According to DFT (r2SCAN), Tm2AlSi2 (space group Immm) has an elastic constant C44 of 68.6 GPa, an elastic constant C55 of 92.8 GPa and an elastic constant C66 of 67.2 GPa.

According to DFT (r2SCAN), SnMo6Se8 (space group R-3) has an elastic constant C11 of 78.8 GPa, an elastic constant C12 of 48.9 GPa, an elastic constant C13 of 43.1 GPa, an elastic constant C33 of 168 GPa, an elastic constant C44 of 26.8 GPa and an elastic constant C14 of 6.8 GPa.

At the DFT (r2SCAN) level, Cu2Zn7Ga2 (space group C2/m) (remark: elastically unstable) shows an elastic constant C44 of -4.6 GPa, an elastic constant C55 of 30.5 GPa, an elastic constant C66 of 1.2 GPa, an elastic constant C15 of -3.9 GPa, an elastic constant C25 of -8.5 GPa and an elastic constant C35 of -1.8 GPa.

At the r2SCAN+rVV10 level, La6Sb3AsSe2 (space group C2/m) shows an elastic constant C11 of 148 GPa, an elastic constant C12 of 22.1 GPa, an elastic constant C13 of 24.4 GPa, an elastic constant C22 of 112 GPa, an elastic constant C23 of 62.2 GPa and an elastic constant C33 of 108 GPa.